First-principles data

Within r2SCAN, H_i at the Ti3SiC2(0001)/4H-SiC(0001) interface (3.05×10¹⁴ per cm²) (remark: a nearly equal site gives another shift; an idealized interface; this method failed its lab check on Si and Ge) is found to have an E(interstitial, bulk 4H-SiC) − E(main interface site) of 2.41 eV, an energy change on moving from the main interface site to an interstitial site in the interface of 0.00 eV and a ΔE (main interface site → interstitial site in bulk Ti3SiC2) of 0.04 eV. Within r2SCAN+rVV10, C(001) (diamond structure) covered by Ca(111) is found to have an interfacial distance of 1.63 Å. Within r2SCAN+rVV10, Pm-3n Nb3Te(110) on P-31m Ta2N(10-10) is found to have an ideal work of separation of 5.04 J/m^2, a shortest distance across the interface of 2.09 Å and a ΔΦ (Nb3Te relative to Ta2N) of -0.68 eV. Within r2SCAN+rVV10, C2/m Ni3Sn4(001) on P4/nmm BaHI(001) is found to have a shortest distance across the interface of 2.73 Å and a potential step due to the interface dipole of 0.47 eV.